Relaxed structures from a DFT study of In on P's site near the interface of pseudomorphic In0.5Ga0.5As on InP(001)

They can include metastable forms and reference structures, such as a clean host or a free molecule. Learned potentials proposed many of the starting structures, and made any amorphous part.

A periodic cell (As112Ga48In145P79, charge -1, net moment 1 μB), relaxed in HSE06:
384
Lattice="11.8138 11.8138 0 -11.8138 11.8138 0 0 0 35.5036" pbc="T T T"
As 1.541 4.332 0.75
As -1.531 7.472 0.75
As 4.377 7.471 0.749
As 1.539 10.241 0.749
As -1.535 1.563 0.759
As -7.446 7.47 0.765
As -4.368 10.241 0.755
As 7.449 10.245 0.759
As -7.434 13.372 0.76
As -1.531 13.379 0.756
As 4.377 13.383 0.758
As -4.361 16.143 0.761
As 7.442 16.146 0.758
As 1.541 16.156 0.764
As -1.515 19.289 0.774
As 1.536 22.038 0.773
In 0.005 5.902 2.178
Ga -2.949 8.855 2.233
Ga 2.958 8.856 2.23
In -5.9 11.807 2.192
In 0.006 11.809 2.182
In 5.912 11.813 2.187
Ga -8.856 14.762 2.233
Ga -2.947 14.761 2.242
Ga 2.959 14.766 2.24
Ga 8.861 14.762 2.238
In -5.902 17.717 2.181
In 0.012 17.719 2.203
In 5.909 17.715 2.188
Ga -2.948 20.673 2.24
In 0.002 23.623 2.187
Ga 2.954 20.662 2.253
As -1.594 4.452 3.676
As 4.313 4.451 3.676
As -4.306 7.357 3.679
As 1.6 7.357 3.674
As -7.5 10.356 3.685
As -1.594 10.358 3.677
As 4.312 10.358 3.676
As 10.219 10.36 3.686
As -10.213 13.264 3.679
As -4.305 13.262 3.684
As 1.6 13.263 3.679
As 7.506 13.265 3.684
As -1.593 16.263 3.685
As 4.313 16.265 3.686
As -4.307 19.17 3.679
As 1.603 19.168 3.701
In 0.002 2.951 5.12
In -5.902 8.855 5.126
In 0.004 8.856 5.119
In 5.909 8.858 5.12
In -5.905 14.766 5.121
In 0.004 14.762 5.126
In 5.91 14.764 5.127
In 0.001 20.674 5.131
Ga -2.95 5.904 5.164
Ga 2.956 5.905 5.161
Ga -8.858 11.812 5.167
Ga -2.949 11.809 5.167
Ga 2.956 11.81 5.164
Ga 8.862 11.813 5.169
Ga -2.952 17.718 5.167
Ga 2.96 17.714 5.178
As -4.32 4.422 6.614
As 1.585 4.422 6.61
As -1.581 7.39 6.612
As 4.323 7.391 6.61
As -10.227 10.33 6.617
As -4.319 10.326 6.615
As 1.585 10.326 6.611
As 7.491 10.327 6.614
As -7.49 13.299 6.613
As -1.582 13.295 6.615
As 4.323 13.295 6.615
As 10.231 13.299 6.614
As -4.322 16.234 6.613
As 1.586 16.231 6.62
As -1.585 19.203 6.617
As 4.328 19.204 6.62
In 0.001 0.001 8.082
Ga -2.952 2.954 8.082
Ga 2.954 2.955 8.079
In -5.902 5.904 8.085
In 0.002 5.906 8.079
In 5.906 5.906 8.078
Ga -8.858 8.861 8.083
Ga -2.95 8.858 8.081
Ga 2.954 8.859 8.08
Ga 8.859 8.86 8.082
In -5.905 11.813 8.079
In 0.002 11.81 8.08
In 5.907 11.812 8.082
Ga -2.953 14.765 8.08
Ga 2.955 14.763 8.085
In 0 17.719 8.082
As -1.59 4.432 9.549
As 4.314 4.432 9.547
As -4.312 7.384 9.549
As 1.591 7.384 9.548
As -7.497 10.339 9.548
As -1.59 10.336 9.549
As 4.314 10.336 9.548
As 10.22 10.338 9.547
As -10.222 13.295 9.546
As -4.316 13.291 9.547
As 1.591 13.287 9.549
As 7.498 13.291 9.548
As -1.593 16.243 9.548
As 4.317 16.242 9.55
As -4.319 19.198 9.546
As 1.591 19.198 9.548
In 0.001 2.956 11.017
Ga -2.952 5.909 11.018
Ga 2.952 5.908 11.016
In -5.904 8.862 11.014
In 0 8.86 11.018
In 5.904 8.859 11.017
Ga -8.86 11.819 11.012
Ga -2.953 11.814 11.014
Ga 2.952 11.812 11.018
Ga 8.859 11.815 11.016
In -5.909 14.769 11.014
In -0.002 14.765 11.014
In 5.907 14.767 11.019
Ga -2.958 17.721 11.012
Ga 2.953 17.721 11.014
In -0.002 20.675 11.014
As -4.323 4.441 12.483
As 1.583 4.442 12.485
As -1.585 7.377 12.486
As 4.319 7.377 12.485
As -4.323 10.347 12.482
As 1.582 10.346 12.486
As 7.488 10.346 12.481
As -10.232 10.352 12.476
As -7.494 13.287 12.481
As -1.586 13.283 12.482
As 4.32 13.282 12.483
As 10.229 13.285 12.482
As -4.327 16.255 12.48
As 1.582 16.251 12.478
As -1.59 19.191 12.476
As 4.323 19.192 12.478
Ga -2.953 2.957 13.931
Ga 2.952 2.957 13.933
Ga -8.861 8.868 13.92
Ga -2.955 8.864 13.933
Ga 2.95 8.861 13.935
Ga 8.856 8.861 13.929
Ga -2.958 14.769 13.927
Ga 2.949 14.768 13.929
In 0 0.004 13.972
In -5.908 5.911 13.972
In -0.001 5.91 13.979
In 5.903 5.908 13.976
In -5.909 11.818 13.969
In -0.003 11.815 13.976
In 5.903 11.813 13.974
In -0.008 17.719 13.963
As -1.599 4.409 15.42
As 4.306 4.41 15.421
As -4.313 7.412 15.418
As 1.594 7.411 15.423
As -7.507 10.319 15.41
As -1.601 10.317 15.421
As 4.306 10.315 15.42
As 10.214 10.315 15.41
As -10.219 13.319 15.417
As -4.315 13.32 15.412
As 1.593 13.318 15.417
As 7.502 13.316 15.411
As -1.604 16.223 15.411
As 4.305 16.225 15.411
As -4.314 19.224 15.417
As 1.59 19.228 15.392
Ga 2.94 17.734 16.838
In 0 2.958 16.916
Ga -2.957 5.912 16.863
Ga 2.95 5.911 16.868
In -5.911 8.869 16.908
In -0.004 8.864 16.919
In 5.902 8.86 16.916
Ga -8.861 11.819 16.859
Ga -2.962 11.822 16.858
Ga 2.948 11.817 16.863
Ga 8.859 11.815 16.852
In -5.91 14.77 16.913
In -0.009 14.771 16.908
In 5.904 14.77 16.902
Ga -2.959 17.721 16.859
In 0.001 20.673 16.897
As -4.379 4.524 18.335
As 1.53 4.528 18.349
As -1.541 7.296 18.347
As 4.366 7.296 18.349
As -10.28 10.424 18.328
As -4.381 10.44 18.338
As 1.531 10.434 18.347
As 7.443 10.433 18.334
As -7.447 13.205 18.343
As -1.546 13.207 18.339
As 4.37 13.206 18.335
As 10.275 13.197 18.335
As -4.379 16.341 18.343
As 1.523 16.358 18.321
As -1.531 19.106 18.329
As 4.349 19.117 18.321
In 2.953 2.962 19.91
In -8.866 8.867 19.902
In -2.962 8.873 19.898
In 2.948 8.866 19.913
In -0.012 11.822 19.945
In 5.908 11.818 19.939
In -2.962 14.773 19.906
In 2.947 14.796 19.869
In 8.855 14.766 19.892
In -0.007 17.726 19.949
In 5.877 17.726 19.917
In -2.945 20.675 19.885
In -0.002 23.618 19.932
In -0.006 5.912 19.959
In 5.899 5.907 19.957
In -5.913 11.822 19.953
P 1.467 1.482 21.375
P -1.483 4.403 21.387
P 4.423 4.422 21.411
P -4.484 7.419 21.353
P 1.465 7.411 21.405
P 7.393 7.408 21.376
P -7.388 10.325 21.4
P -1.48 10.324 21.394
P 4.441 10.328 21.388
P -4.447 13.322 21.404
P 7.375 13.314 21.391
P 1.456 13.359 21.353
P -1.48 16.233 21.4
P 4.426 16.231 21.384
P 1.466 19.223 21.399
P -1.469 22.126 21.388
In -3.01 5.911 22.796
In 8.863 11.811 22.847
In 2.948 11.87 22.796
In 0.002 2.938 22.872
In 2.939 5.922 22.893
In -5.915 8.867 22.891
In -0.007 8.867 22.904
In 5.922 8.858 22.872
In -8.866 11.826 22.863
In -2.96 11.82 22.857
In -5.919 14.779 22.904
In -0.007 14.775 22.891
In 5.899 14.775 22.882
In -2.967 17.726 22.863
In 2.95 17.723 22.857
In -0.004 20.678 22.898
P -4.433 4.435 24.332
P 1.443 4.42 24.326
P -1.563 7.37 24.264
P 4.44 7.416 24.328
P 7.393 10.348 24.336
P -4.437 10.352 24.347
P 1.487 10.425 24.264
P -1.49 13.295 24.347
P 4.426 13.291 24.332
P 10.327 13.279 24.336
P 1.48 16.253 24.349
P 4.423 19.192 24.349
P -10.336 10.349 24.352
P -7.406 13.301 24.36
P -4.444 16.269 24.36
P -1.487 19.194 24.352
In -0.005 0.01 25.827
In 2.936 2.993 25.837
In -5.904 5.903 25.818
In -0.139 5.875 25.774
In 5.866 5.925 25.838
In -2.957 8.846 25.802
In -8.862 8.864 25.824
In 8.85 8.865 25.826
In 2.983 9 25.775
In -5.918 11.824 25.819
In 0.013 11.817 25.803
In 5.935 11.843 25.814
In 8.831 14.739 25.814
In -2.964 14.778 25.818
In 2.957 14.764 25.818
In -0.004 17.722 25.825
P 1.474 1.481 27.301
P -1.536 4.365 27.289
In 1.508 7.348 27.263
P -4.431 7.381 27.295
P 7.377 7.385 27.301
P -7.383 10.34 27.3
P 10.336 10.339 27.299
P -1.497 10.358 27.276
P 4.496 10.398 27.29
P -4.431 13.29 27.293
P 1.478 13.29 27.295
P 7.382 13.29 27.309
P -7.375 16.236 27.336
P -1.478 16.244 27.3
P 4.433 16.242 27.297
P 1.474 19.198 27.299
In 0.001 2.964 28.774
In -2.952 5.888 28.757
In -5.903 8.859 28.768
In 5.895 8.859 28.774
In -8.861 11.821 28.774
In -2.962 11.822 28.765
In 2.973 11.813 28.757
In 8.86 11.814 28.782
In -5.9 14.76 28.77
In 0.001 14.764 28.768
In 5.908 14.766 28.777
In -2.961 17.721 28.774
In 2.955 17.719 28.77
In -0.003 20.677 28.772
In 2.989 5.869 28.928
In -0.107 8.969 28.898
P -7.387 7.39 30.247
P -10.331 10.329 30.249
P -4.416 10.321 30.25
P -1.473 13.289 30.249
P 1.483 16.235 30.247
P -1.481 19.203 30.249
P -1.477 1.479 30.254
P 1.495 4.337 30.331
P -1.513 7.364 30.288
P 4.509 7.378 30.33
P 7.393 10.325 30.254
P 1.51 10.361 30.288
P -7.379 13.286 30.259
P 4.425 13.3 30.256
P -4.413 16.226 30.257
P 7.386 16.237 30.255
In -2.95 2.949 31.739
In 0.019 5.882 31.705
In 2.98 8.843 31.744
In -8.859 8.859 31.738
In -5.899 11.802 31.703
In 0.013 11.833 31.728
In 5.911 11.811 31.702
In -2.942 14.759 31.74
In 2.957 14.769 31.741
In 0.001 17.719 31.701
In 5.905 17.717 31.704
In -2.95 20.673 31.745
In 0.001 23.623 31.708
In -2.973 8.846 31.766
In -8.853 14.707 31.797
In -5.848 17.711 31.757
P -1.471 4.444 33.208
P -4.452 7.35 33.222
P 1.479 7.354 33.199
P -7.373 10.349 33.205
P -1.466 10.353 33.199
P 4.446 10.36 33.209
P 10.347 10.353 33.206
P -10.344 13.222 33.245
P -4.427 13.26 33.201
P 1.481 13.284 33.222
P 7.38 13.267 33.202
P -7.36 16.247 33.212
P -1.461 16.261 33.205
P 4.435 16.266 33.205
P -4.391 19.175 33.244
P 1.473 19.174 33.2
In 0.008 8.853 34.644
In 5.909 14.765 34.649
In 0 2.944 34.654
In -2.951 5.896 34.702
In 2.964 5.896 34.691
In -5.914 8.855 34.664
In 5.917 8.86 34.654
In -8.852 11.783 34.725
In -2.946 11.807 34.698
In 2.964 11.812 34.702
In 8.863 11.811 34.697
In -5.894 14.755 34.66
In 0.005 14.774 34.664
In -2.923 17.713 34.725
In 2.954 17.721 34.7
In 0.004 20.67 34.653

A periodic cell (As112Ga48In145P79, charge -2), relaxed in HSE06:
384
Lattice="11.8138 11.8138 0 -11.8138 11.8138 0 0 0 35.5036" pbc="T T T"
As 1.537 4.338 0.747
As -1.536 7.478 0.748
As 4.371 7.474 0.747
As 1.533 10.244 0.747
As -1.539 1.566 0.758
As -7.459 7.472 0.775
As -4.377 10.247 0.76
As 7.445 10.247 0.758
As -7.441 13.377 0.76
As -1.539 13.388 0.761
As 4.373 13.386 0.759
As -4.367 16.148 0.761
As 7.439 16.148 0.758
As 1.539 16.166 0.774
As -1.521 19.294 0.774
As 1.531 22.043 0.775
Ga 2.952 2.954 2.23
In 0 5.907 2.173
In 5.906 5.908 2.177
Ga -2.953 8.86 2.23
Ga 2.953 8.86 2.225
Ga 8.861 8.864 2.24
In -5.908 11.813 2.191
In 0.001 11.814 2.177
In 5.909 11.816 2.183
In 11.81 11.813 2.186
Ga -2.953 14.768 2.243
Ga 2.957 14.769 2.24
Ga 8.857 14.765 2.236
In 0.007 17.728 2.205
In 5.906 17.718 2.186
Ga 2.945 20.667 2.258
As -1.596 4.455 3.675
As 4.31 4.455 3.676
As -4.309 7.36 3.679
As 1.597 7.359 3.672
As -7.505 10.361 3.688
As -1.597 10.362 3.676
As 4.309 10.361 3.675
As 10.216 10.363 3.688
As -10.217 13.267 3.679
As -4.31 13.266 3.686
As 1.597 13.266 3.679
As 7.504 13.266 3.685
As -1.597 16.269 3.688
As 4.311 16.268 3.689
As -4.311 19.173 3.679
As 1.597 19.173 3.708
In 0 2.955 5.119
In -5.905 8.859 5.124
In 0.001 8.86 5.115
In 5.905 8.861 5.118
In -5.909 14.77 5.121
In 0.002 14.765 5.124
In 5.908 14.767 5.126
In -0.004 20.679 5.134
Ga -2.951 5.907 5.161
Ga 2.952 5.908 5.159
Ga -8.862 11.816 5.168
Ga -2.951 11.812 5.165
Ga 2.954 11.812 5.162
Ga 8.859 11.815 5.169
Ga -2.956 17.722 5.167
Ga 2.958 17.717 5.179
As -4.319 4.423 6.614
As 1.585 4.424 6.61
As -1.582 7.392 6.61
As 4.321 7.392 6.61
As -10.229 10.333 6.62
As -4.32 10.328 6.615
As 1.584 10.327 6.61
As 7.489 10.328 6.614
As -7.491 13.301 6.615
As -1.584 13.297 6.615
As 4.322 13.296 6.614
As 10.231 13.302 6.615
As -4.325 16.236 6.615
As 1.584 16.231 6.62
As -1.588 19.206 6.62
As 4.327 19.206 6.621
In -0.001 0.004 8.082
Ga -2.952 2.955 8.082
Ga 2.953 2.957 8.079
In -5.902 5.906 8.082
In 0.001 5.908 8.077
In 5.904 5.908 8.078
Ga -8.858 8.862 8.083
Ga -2.95 8.86 8.079
Ga 2.953 8.86 8.078
Ga 8.857 8.861 8.083
In -5.905 11.815 8.078
In 0.002 11.811 8.078
In 5.906 11.813 8.081
Ga -2.954 14.767 8.08
Ga 2.955 14.763 8.083
In -0.001 17.72 8.082
As -1.589 4.433 9.548
As 4.314 4.432 9.548
As -4.31 7.384 9.548
As 1.592 7.384 9.548
As -7.496 10.34 9.548
As -1.589 10.335 9.548
As 4.314 10.336 9.547
As 10.22 10.339 9.547
As -10.222 13.295 9.548
As -4.315 13.29 9.548
As 1.592 13.286 9.548
As 7.499 13.291 9.547
As -1.593 16.243 9.548
As 4.318 16.242 9.547
As -4.32 19.198 9.548
As 1.592 19.198 9.548
In 0.001 2.957 11.018
Ga -2.95 5.908 11.017
Ga 2.953 5.908 11.017
In -5.902 8.862 11.013
In 0.001 8.86 11.018
In 5.904 8.86 11.018
Ga -8.859 11.819 11.012
Ga -2.951 11.813 11.014
Ga 2.953 11.811 11.016
Ga 8.86 11.815 11.015
In -5.908 14.769 11.015
In 0 14.764 11.013
In 5.908 14.767 11.018
Ga -2.957 17.72 11.012
Ga 2.955 17.719 11.012
In -0.001 20.676 11.014
As -4.32 4.44 12.481
As 1.584 4.441 12.485
As -1.582 7.376 12.485
As 4.321 7.376 12.485
As -4.319 10.345 12.481
As 1.585 10.344 12.485
As 7.489 10.346 12.48
As -10.23 10.35 12.475
As -7.491 13.285 12.481
As -1.583 13.28 12.481
As 4.323 13.28 12.481
As 10.23 13.284 12.48
As 1.585 16.249 12.476
As -4.325 16.254 12.481
As -1.588 19.19 12.476
As 4.327 19.189 12.475
Ga -2.951 2.956 13.931
Ga 2.954 2.955 13.934
Ga -8.856 8.865 13.917
Ga -2.951 8.861 13.934
Ga 2.952 8.86 13.937
Ga 8.858 8.86 13.928
Ga -2.954 14.766 13.926
Ga 2.952 14.765 13.928
In 0.001 0.002 13.972
In -5.905 5.909 13.972
In 0.001 5.908 13.98
In 5.906 5.907 13.977
In -5.905 11.815 13.97
In 0 11.813 13.977
In 5.905 11.812 13.974
In -0.004 17.717 13.961
As -1.597 4.406 15.419
As 4.309 4.407 15.42
As -4.309 7.408 15.416
As 1.597 7.409 15.423
As -7.503 10.313 15.407
As -1.596 10.313 15.42
As 4.31 10.313 15.419
As 10.217 10.313 15.408
As -10.217 13.316 15.416
As -4.31 13.316 15.411
As 1.597 13.315 15.416
As 7.504 13.316 15.409
As -1.598 16.218 15.408
As 4.309 16.221 15.407
As -4.311 19.223 15.416
As 1.597 19.223 15.387
Ga 2.945 17.729 16.838
In 0.001 2.954 16.918
Ga -2.953 5.908 16.865
Ga 2.953 5.907 16.871
In -5.908 8.864 16.91
In 0 8.861 16.923
In 5.906 8.86 16.919
Ga -8.857 11.812 16.856
Ga -2.956 11.817 16.86
Ga 2.952 11.814 16.866
Ga 8.86 11.814 16.853
In -5.905 14.766 16.913
In -0.003 14.768 16.91
In 5.906 14.768 16.905
Ga -2.952 17.717 16.856
In 0.007 20.668 16.891
As -4.377 4.521 18.336
As 1.533 4.523 18.348
As -1.536 7.29 18.348
As 4.371 7.294 18.349
As -10.275 10.416 18.322
As -4.375 10.433 18.337
As 1.537 10.43 18.348
As 7.447 10.433 18.335
As -7.44 13.195 18.337
As -1.539 13.202 18.338
As 4.373 13.204 18.336
As 10.275 13.193 18.335
As -4.369 16.335 18.337
As 1.531 16.352 18.321
As -1.521 19.101 18.321
As 4.355 19.109 18.321
In -8.862 8.86 19.902
In -2.957 8.867 19.904
In 2.952 8.86 19.921
In 5.909 11.817 19.945
In -8.855 14.765 19.904
In -2.955 14.767 19.907
In 2.95 14.789 19.879
In 8.857 14.765 19.898
In 0 17.722 19.948
In 5.884 17.723 19.926
In -2.933 20.673 19.879
In 0 23.606 19.927
In 0 5.908 19.966
In -5.907 11.815 19.953
In -0.007 11.817 19.951
In -5.905 17.715 19.951
P -1.482 4.4 21.389
P -4.475 7.412 21.358
P 1.47 7.405 21.408
P -7.382 10.315 21.395
P -1.471 10.315 21.395
P 4.445 10.326 21.39
P -10.341 13.278 21.359
P -4.437 13.312 21.4
P 1.464 13.35 21.359
P 7.377 13.312 21.395
P -7.378 16.222 21.395
P -1.47 16.227 21.395
P 4.43 16.227 21.388
P -4.402 19.216 21.358
P 1.47 19.219 21.399
P -1.467 22.125 21.389
In -2.994 5.916 22.817
In 2.943 11.852 22.819
In 0.006 2.916 22.856
In 2.954 5.905 22.885
In -5.908 8.863 22.895
In -0.001 8.861 22.922
In 5.944 8.853 22.856
In -8.861 11.817 22.858
In -2.951 11.811 22.863
In 8.863 11.81 22.857
In -5.91 14.77 22.901
In -0.003 14.767 22.895
In 5.901 14.771 22.894
In -2.957 17.721 22.858
In 2.953 17.72 22.863
In -0.002 20.675 22.9
P -4.43 4.435 24.338
P 1.463 4.381 24.288
P -1.542 7.359 24.286
P 4.482 7.393 24.287
P -4.426 10.339 24.348
P 7.391 10.348 24.339
P 1.497 10.402 24.288
P -7.396 13.285 24.349
P -1.477 13.283 24.349
P 4.426 13.287 24.338
P 10.327 13.281 24.339
P -4.426 16.257 24.349
P -10.334 10.347 24.351
P 1.481 16.25 24.351
P -1.485 19.192 24.351
P 4.425 19.19 24.351
In -0.003 0.012 25.828
In 2.949 2.982 25.826
In -5.897 5.906 25.828
In -0.047 5.866 25.766
In 5.878 5.91 25.826
In -8.859 8.864 25.827
In -2.928 8.857 25.825
In 2.994 8.903 25.767
In 8.847 8.862 25.828
In -5.906 11.817 25.818
In 0.002 11.787 25.826
In 5.921 11.831 25.831
In -2.957 14.765 25.817
In 2.953 14.756 25.828
In 8.842 14.752 25.831
In -0.005 17.718 25.828
P 1.474 1.486 27.3
P -1.519 4.389 27.284
P -4.425 7.384 27.3
In 1.473 7.383 27.305
P 7.372 7.384 27.3
P -7.381 10.34 27.302
P 10.334 10.34 27.298
P -1.521 10.381 27.315
P 4.472 10.379 27.284
P -4.433 13.291 27.292
P 1.474 13.282 27.3
P 7.381 13.291 27.308
P -7.34 16.2 27.315
P -1.479 16.241 27.301
P 4.433 16.242 27.298
P 1.474 19.198 27.3
In 0.002 2.982 28.773
In -2.928 5.911 28.774
In 2.999 5.86 28.832
In -5.897 8.862 28.772
In -0.051 8.906 28.832
In 5.878 8.858 28.773
In -8.861 11.826 28.772
In -2.972 11.831 28.77
In 2.949 11.786 28.773
In 8.857 11.817 28.783
In -5.891 14.75 28.77
In -0.003 14.756 28.771
In 5.907 14.765 28.782
In -2.966 17.72 28.771
In 2.955 17.718 28.772
In -0.005 20.678 28.772
P -7.389 7.392 30.249
P -10.333 10.332 30.249
P 1.48 16.235 30.249
P -1.485 19.204 30.248
P -1.477 1.485 30.251
P -4.426 4.429 30.251
P 1.499 4.365 30.312
P -1.543 7.41 30.314
P 4.482 7.373 30.312
P -4.43 10.333 30.262
P 7.387 10.324 30.251
P 1.462 10.387 30.311
P -7.387 13.294 30.262
P -1.487 13.301 30.261
P 4.417 13.297 30.251
P -4.422 16.233 30.261
In -0.004 0.001 31.704
In -2.951 2.957 31.736
In 0 5.908 31.676
In -8.86 8.862 31.737
In 2.953 8.862 31.713
In 8.857 8.861 31.741
In -5.912 11.81 31.706
In 5.903 11.812 31.699
In 0.006 11.852 31.744
In -2.95 14.771 31.743
In 2.952 14.764 31.741
In -5.869 17.728 31.744
In -0.002 17.72 31.7
In 5.906 17.718 31.705
In -2.995 8.852 31.783
In -8.87 14.728 31.782
P -1.47 4.453 33.203
P -4.476 7.356 33.242
P 1.47 7.363 33.191
P -7.384 10.354 33.212
P -1.482 10.369 33.211
P 4.435 10.359 33.204
P 10.344 10.355 33.204
P -10.35 13.232 33.241
P -4.437 13.269 33.205
P 1.473 13.304 33.241
P 7.377 13.27 33.199
P -7.368 16.255 33.209
P -1.467 16.271 33.211
P 4.431 16.267 33.204
P -4.401 19.179 33.241
P 1.47 19.176 33.201
In -0.007 2.951 34.648
In -0.001 8.86 34.633
In 5.908 8.867 34.648
In 5.907 14.766 34.646
In -2.957 5.901 34.695
In 2.952 5.907 34.678
In -5.93 8.858 34.674
In -8.864 11.793 34.721
In -2.957 11.817 34.702
In 2.959 11.816 34.696
In 8.858 11.815 34.692
In -5.905 14.765 34.655
In 0 14.789 34.673
In -2.933 17.722 34.721
In 2.952 17.722 34.697
In 0 20.673 34.651
